DFT results

DFT (r2SCAN) run on amorphous 3:2:1 indium-gallium-zinc oxide, O atom (bonded to 1 In and 2 Ga; 2.18 Å from the defect) at an O vacancy holding one H (charge +1; as H on metal; the missing O was bonded to 1 In, 1 Ga and 2 Zn; nearest metals Ga at 1.9 Å, Zn at 2.3 Å, In at 2.5 Å, Zn at 2.6 Å and Ga at 3.2 Å) (remark: such values missed their lab check; a learned potential made the glass; includes a lasting rearrangement of the glass) finished: NQCC C_Q for ¹⁷O = -5.74 MHz, η_Q = 0.82
r2SCAN+rVV10 with spin–orbit coupling run on 1T-SnSe2 (monolayer, free-standing), defect: Pt adatom (remark: the adatom has sunk in, nearly as a split interstitial; such values missed their lab check) finished: (+2/+1) level relative to the valence band maximum = -0.23 eV, (+2/+1) level's depth below the conduction band minimum = 1.31 eV, absolute (+2/+1) transition level (vacuum level = 0) = -6.53 eV, (+1/0) level relative to the valence band maximum = 0.32 eV, donor ionization energy (+1/0) = 0.76 eV, absolute (+1/0) transition level (vacuum level = 0) = -5.97 eV
LDA on r2SCAN+rVV10 geometries run on ferroelectric o-phase (Pca21) HfO2 (111) layer between two grounded Ru (0001) contacts, 6 cation planes thick, hcp Ru strained to fit the film, abrupt single-domain model, polarization counted from cubic fluorite, with 1/2 O removed and 1/2 N added for each outermost cation at its top interface, polarized away from the top interface (remark: not checked against measurements; includes any change in the interface's reconstruction) finished: energy change from the stoichiometric interface (relative to O2 and N2 at 0 K, uncorrected) = 2.15 eV per O replaced
LAK on r2SCAN geometries run on amorphous oxide of In and Ga in the atomic ratio 1:1, O atom (bonded to 1 In and 2 Ga; 3.90 Å from the defect) at interstitial H (charge -1; as H on metal; nearest metals Ga at 1.5 Å, In at 2.3 Å, Ga at 3.2 Å, In at 3.3 Å and Ga at 3.3 Å) (remark: such values missed their lab check; a learned potential made the glass; usually not the lowest form at this charge) finished: NQCC C_Q for ¹⁷O = 4.23 MHz
LAK on r2SCAN geometries run on Zr-substituted InAs (F-43m, 3.12% Zr occupancy on the In site, 5.6×10²⁰ cm⁻³), periodic array of neutral dopants, at the undoped r2SCAN+rVV10 lattice, site symmetry 222, no spin-orbit coupling (remark: not checked against measurements; another form is close in energy, and other methods may prefer it; dopant states pin the Fermi level, so the carrier count is an estimate) finished: net magnetic moment per dopant = 0.93 Bohr magnetons, atom-resolved magnetic moment M(Zr) = 0.54 Bohr magnetons, magnetic moment μ_NN on the neighbors of Zr = -0.06 Bohr magnetons
r2SCAN + transition-state theory run on interstitial H in amorphous In-Ga-Zn oxide (In:Ga:Zn = 2:2:1), 168-atom sample no. 7 (remark: a learned potential made the glass; the activation energy is too high, to judge by measurements) finished: log10 of the defect diffusion coefficient in cm²/s for charge state +1 at 100 °C = -15.5, log10 of the defect diffusion coefficient in cm²/s for charge state +1 at 200 °C = -12.6, log10 of the defect diffusion coefficient in cm²/s for charge state +1 at 300 °C = -10.7, log10 of the defect diffusion coefficient in cm²/s for charge state +1 at 400 °C = -9.3
r2SCAN+rVV10 run on tetragonal P4mm PbTiO3(001) ferroelectric capacitor with Cr(001) electrodes under short-circuit boundary conditions, 16 cation planes thick, ending in TiO2 below and PbO above, bcc Cr strained to fit the film, abrupt single-domain model, polarized toward the top interface (remark: not checked against measurements; carriers spilled into the film in r2SCAN+rVV10, so barriers and fields reflect a pinned band edge, not the interface) finished: normalized out-of-plane polarization P/P_bulk in the middle of the film = 94 %
RPBE//r2SCAN+rVV10 run on LaF3(0001), ligand transfer F* + SiI4 → I* + SiFI3, which hands I to a top La atom (originally bonded to 9 F), 1.33 nm² cell (remark: not checked against measurements; other bonds change too) finished: energy of the separated products relative to the separated reactants = -0.31 eV, reaction energy to the adsorbed products, referenced to the separated reactants, excluding desorption = 0.04 eV, energy to desorb the gaseous product = -0.34 eV
RPBE run on C diffusion along the coincidence interface of Rh(111) with TiN(001), matched at 16:11 surface cells, rotated by 4.3°, TiN strained by 2.4% and -0.8% (remark: the same calculation in r2SCAN missed its lab check; an idealized interface) finished: diffusion activation energy along [-101], including any defect formation = 1.24 eV, diffusion activation energy along [1-21], including any defect formation = 1.24 eV, activation energy in the easiest direction minus the bulk value = -0.30 eV, Q_gb,min − Q_bulk + E_seg = -0.97 eV
rev-vdW-DF2 run on the reaction Mo(PhEt)2* → Mo(PhEt)* + PhEt* on Mo(110) precovered with 9.1 NH per nm², 1.75 nm² cell, PhEt: ethylbenzene (remark: this method missed its lab check on clean surfaces' barriers; the program warned about an electronic state; the layer has a lower arrangement that the search missed; the path may rise further; only an estimate, as no saddle converged) finished: activation energy from the adsorbed reactant = 1.64 eV
ωB97M-V//r2SCAN+rVV10 run on Ta(NtBu)(NEt2)3 adsorbed on Ge(100)-(2×1), with one H on each dimer atom, coverage 0.39 per nm², intact (remark: not checked against measurements) finished: E_slab+ads − E_slab − E_ads,free = -1.00 eV
r2SCAN on HSE06 geometries run on bixbyite In2O3 (Ia-3), N–Al complex (N_O–Al_In), charge +2, spin 1/2, on the In site with 6 O at a mean 2.19 Å, about C1 symmetry, nucleus: N with 1 O at 1.37 Å, 1 Al at 1.91 Å and 1 In at 2.53 Å, part of the defect and with the most spin (remark: in a test radical the isotropic part was over 25% off the all-electron value) finished: isotropic part of the nitrogen-14 hyperfine tensor = 51.4 MHz, axial part b of the ¹⁴N hyperfine interaction (A∥ = a_iso + 2b) = 36.0 MHz
hybrid DFT (HSE06) run on extra In atom at an interstitial site near the amorphous Al2O3/amorphous InGa3Zn2O8 interface, 1.7 Å into the amorphous InGa3Zn2O8 from interface 1, bonded to 5 O at charge +3, bonded to 3 O + 1 Zn at charge +1 (remark: one site in one model; shallow levels aren't counted; includes a wider rearrangement of the stack) finished: most stable defect charge state with the Fermi energy at the amorphous InGa3Zn2O8 valence-band edge = 3 e, stable defect charge for the Fermi level at the bottom of the conduction band of amorphous InGa3Zn2O8 = 1 e
DFT (r2SCAN) run on calcium fluoride (CaF2) (Fm-3m), (100) facet, fluorite-type structure, 16.3 Å slab, with a stepped cut in a cell of 3.84 × 7.69 Å, for the outermost F atom (remark: may depend on the slab's thickness) finished: partial charge from Bader analysis = -0.84 e, minimum F-Ca distance = 2.214 Å
HSE06 on r2SCAN geometries run on amorphous 2:3:1 indium-gallium-zinc oxide, O atom (bonded to 1 In and 2 Ga at 1.84 to 2.29 Å), defect-free, quenched sample 7 (remark: such values missed their lab check; a learned potential made the glass) finished: NQCC C_Q for ¹⁷O = 5.83 MHz
r2SCAN+rVV10 run on α-cristobalite SiO2(101) with 4.9 single silanols per nm², reaction O-Sb(OEt)2* + H → O-Sb(OEt)* + EtOH (ligand's removal by a hydrogen atom; following O-H* + Sb(OEt)3 → O-Sb(OEt)2* + EtOH; the grafted Sb is bonded to one O of the surface), 1.63 nm² cell finished: net charge of the reacting Sb atom from Bader analysis of the transition state = 1.82 e, net charge of the reacting O atom from Bader analysis of the transition state = -1.09 e, net charge of the reacting H atom from Bader analysis of the transition state = 0.06 e
HSE06 on r2SCAN geometries run on amorphous oxide of In and Zn in the atomic ratio 1:3, O atom (bonded to 1 In and 2 Zn; 1.56 Å from the defect) at interstitial H (charge +1; as a hydroxyl; nearest metals Zn at 2.3 Å, Zn at 2.4 Å, In at 2.6 Å, In at 2.8 Å and In at 2.9 Å) (remark: such values missed their lab check; a learned potential made the glass) finished: NQCC C_Q for ¹⁷O = -3.28 MHz
r2SCAN ΔSCF run on amorphous oxide of In and Zn in the atomic ratio 1:5, O atom (of a hydroxyl; neighbours Zn at 1.97 Å (which has 5 O), Zn at 2.05 Å (5 O), Zn at 2.09 Å (5 O); H at 0.969 Å; 0.97 Å from the defect) at interstitial H (charge +1; as a hydroxyl; nearest metals Zn at 2.4 Å, Zn at 2.5 Å, Zn at 2.5 Å, Zn at 2.6 Å and Zn at 2.6 Å) (remark: a learned potential made the glass; includes a lasting rearrangement of the glass; without the cell's charged background, about 0.2 eV higher per unit of positive charge) finished: O 1s binding energy relative to the average for oxygen in the defect-free film = 1.28 eV
HISS run on interstitial H in amorphous In-Si-Zn-O with an In:Si:Zn atomic ratio of 3:1:2, mean over sites (remark: a learned potential made the glass; not checked against measurements; some of its traps are shallow in r2SCAN, and may ionise in a larger cell) finished: (+1/−1) level's depth below the conduction band minimum = -0.23 eV, depth of the ε(+1/-1) transition level below the CBM, after any downhill hop at each charge = -0.23 eV
r2SCAN+rVV10 run on polar orthorhombic Hf0.5Zr0.5O2 (space group Pca2_1) with 3.12% of the cations replaced by Y and 1.56% of the anions replaced by F, stress-free, one quasi-random Zr16Hf15YO63F cell, uniform polarization reversal with the polar and spacer layers swapping roles finished: average relative displacement of anions and cations on polarization reversal = 0.567 Å, average dynamical charge per anion along the switching path = -1.94 e
LAK on r2SCAN geometries run on amorphous oxide of In and Ga in the atomic ratio 1:5, O atom (bonded to 3 Ga; 2.82 Å from the defect) at an O vacancy with one H 2.2 Å away (charge -1; as H on metal; the missing O was bonded to 3 Ga; the metals nearest to the vacant site are Ga at 1.5 Å, Ga at 1.6 Å, Ga at 2.2 Å, In at 3.2 Å and Ga at 3.4 Å) (remark: such values missed their lab check; a learned potential made the glass; metals trap two of the electrons, and in HSE06 such forms are almost never as stable as charge +1) finished: NQCC C_Q for ¹⁷O = 4.57 MHz
DFT-PBEsol run on migration of platinum in the plane of the coincidence interface between Cu(111) and the Ti-terminated (111) face of TiN, matched at 4:3 surface cells, rotated by 30°, TiN strained by -2.4% and -2.4% (remark: the same calculation in r2SCAN missed its lab check; an idealized interface) finished: diffusion activation energy along [-101], including any defect formation = 1.78 eV, diffusion activation energy along [1-21], including any defect formation = 1.78 eV, activation energy in the easiest direction minus the bulk value = -0.65 eV, Q_gb,min − Q_bulk + E_seg = -1.13 eV
r2SCAN on HSE06 geometries run on monoclinic HfO2, Zr–Ba complex (Zr_Hf–Ba_Hf), charge -1, spin 1/2, about C1 symmetry, nucleus: Zr with 7 O at 1.93 to 2.28 Å, part of the defect, 4.68 Å from the atom with the most spin (remark: this charge is never the stable one; the isotropic part lacks core polarization; in a test radical the isotropic part was over 25% off the all-electron value) finished: anisotropic component (A∥ − A_iso)/2 of the ⁹¹Zr hyperfine tensor = -0.08 MHz
r2SCAN+rVV10 run on bare Rh(111), band of the Co-C stretch of C bonded to Co, O and three Rh (mixed with the skeletal bend at Rh bonded to C, O and 9 Rh; the lower in wavenumber of 2 such; one mode per cell) at the reacting site after the step CoCp(CO)2 → Co(C5H5)(CO)* + CO*, 1.0 nm² cell (remark: such values missed their lab check in r2SCAN+rVV10; the product may have lower forms) finished: harmonic frequency = 466 cm⁻¹, harmonic wavenumber after deuteration (H → D) = 465 cm⁻¹
r2SCAN ΔSCF run on TaN(001)/amorphous Al2O3/TaN(001) with an excess of 4.8 O atoms nm⁻², Al atom (bonded to 5 O at 1.75 to 1.99 Å; bonded to the added O; 3.8 Å into the amorphous Al2O3 from the electrode's outer plane) at interstitial O (2.0 Å into the amorphous Al2O3 from the electrode's outer plane) in a stack (remark: atoms' shifts narrowly missed their lab check; one small model of the interface; the stack has a lower, rebuilt form; includes a wider rearrangement of the stack; atoms move off their sites; the frozen core made Al's shifts 12% off in test molecules) finished: ΔE_B(Al 2p) relative to the same atom in the defect-free system = -0.73 eV
optB86b-vdW on r2SCAN geometries run on Mo3Si (Pm-3n), dissolved In, rich limits set by the pure elements or spontaneous vacancies, ignoring other compounds (remark: the same calculation in r2SCAN missed its lab check; this route is in doubt) finished: activation energy for Mo-vacancy-mediated diffusion at equilibrium under Mo-rich conditions, referenced to the most stable site = 6.25 eV, Si-rich equilibrium activation enthalpy of diffusion via V_Mo, with its most stable site as the zero of energy = 4.22 eV
harmonic transition-state theory on r2SCAN+rVV10//rev-vdW-DF2 run on the reaction SiH3OCH(CH3)2* → SiH2OCH(CH3)2* + H* on Si/Ti-terminated Ti5Si3(0001) (remark: the same calculation in rev-vdW-DF2 missed its lab check on barriers; run without spin, with rev-vdW-DF2's change with spin added; the program warned about an electronic state; the saddle has no imaginary mode on a rigid slab; the barrier may be too low, as DFT didn't follow the whole path; it probably has a faster way to split; the saddle is mainly another motion than the bond's breaking) finished: log10(k_1/s⁻¹), forward step, T = 200 °C = 9.3, log10(k_1/s⁻¹), forward step, T = 300 °C = 9.9, log10(k_1/s⁻¹), forward step, T = 400 °C = 10.4, log10 of the reverse rate constant in s⁻¹ at 300 °C, per site at unit coverages = 0.3
rev-vdW-DF2 run on H substituting for one Pd atom at a depth of 3.9 Å in Pd(100), H sits at the side of the vacancy, whose formation is included finished: H height above the topmost atoms of the clean surface = -3.12 Å, off-site relaxation distance of hydrogen = 1.35 Å, H–Pd NN distance = 1.80 Å, net Bader charge of H = -0.01 e, maximum atomic displacement d_max in the host = 0.08 Å
harmonic transition-state theory on RPBE//rev-vdW-DF2 run on CH3C(O)2CHC(CH2)O* + O* → CH3C(O)2CHC(CH)O* + OH* step on the (100) surface of Ir finished: log10 k_fwd (s⁻¹ per site, unit coverages) at 200 °C = 0.5, log10 k_fwd (s⁻¹ per site, unit coverages) at 300 °C = 2.6, log10 k_fwd (s⁻¹ per site, unit coverages) at 400 °C = 4.2, log10 of the reverse rate constant in s⁻¹ at 300 °C, per site at unit coverages = 1.6
DD-r2SCAN run on aluminum nitride (AlN), Ti–O complex (Ti_Al–O_N), in its lowest form at each charge (remark: not checked against measurements) finished: P_min (q = 0), lowest principal value of the elastic dipole tensor P_ij (P > 0 for expansion) = 3.0 eV, P_2 (q = 0), elastic dipole tensor eigenvalue with P_1 ≤ P_2 ≤ P_3 (positive for expansion) = 9.1 eV, P_1 in the 0 charge state (elastic dipole principal values ordered P_1 ≥ P_2 ≥ P_3, positive for dilatation of the crystal) = 12.3 eV
PBE0-D3(BJ)//ωB97X-D3(BJ) run on gas-phase abstraction Rh(MeCp)(chd) + OH → Rh(cyclo[C(CH2)CHCHCHCH])(chd) + H2O, chd: 1,3-cyclohexadiene (remark: the same calculation in ωB97M-V missed its lab check on transition metals' reaction enthalpies) finished: heat of reaction ΔH at 298 K = -110.5 kJ/mol
ωB97M-V/SMD//B3LYP-D4 run on cleavage of the Sn–O bond by HF in water for the SnF3-OSn(OH)3 cluster model of SnO2, 3 further explicit waters, etchant at 1 mol/L, a path on which the metal first binds the new group (remark: this method missed its lab check; the metal has fewer neighbors than in many solids, so may react far more easily than its film; the metal may hold too few waters; ωB97M-V's barriers on metals are below measured ones; forms with a further bridge, which can be much lower, were left out) finished: maximum Gibbs energy rise from the reactants or any minimum to a later transition state at 25 °C = 69.2 kJ/mol, log10 of the Eyring rate constant per bond (s⁻¹) at 25 °C and 1 M etchant = 0.7